rev-vdW-DF2 run on AlSe3Y (space group Pm, #6) finished: E_form = -1.38 eV/atom
r2SCAN+rVV10 run on BaIn2Mg2 (space group I4/mmm, #139) finished: bulk modulus B = 38 GPa
r²SCAN run on CoGeSm (space group Pnma, #62) (remark: 4f moments left out) finished: net spin moment = 0.00 μB per atom
r2SCAN, at 300 K with vibrations run on C3TiZr2 (space group P-3m1, #164) finished: r2SCAN volume at 300 K including vibrational effects = 12.22 Å³/atom